Task: estimate the r²SCAN+rVV10 result for Na3YU2Te6 (space group C2/m).
Answer: highest spin moment in any atom-centred sphere 2.78 Bohr magnetons